Calculated properties

| crystal | case | method | remark | E_TS relative to the separated reactants [eV] |
|---|---|---|---|---|
| alpha-cristobalite SiO2(101) with 4.9 surface hydroxyls per nm² present as single silanols | reaction O-H* + MoCl5 → O-MoCl4* + HCl, 1.63 nm² cell | HSE06-D3(BJ)//r2SCAN+rVV10 | r2SCAN+rVV10 missed its lab check on barriers; a higher saddle may lie on the way | -1.08 |